Q: What does r2SCAN meta-GGA give for LiYCu4 (F-43m)?
A: The volume is 14.9 Å³/atom.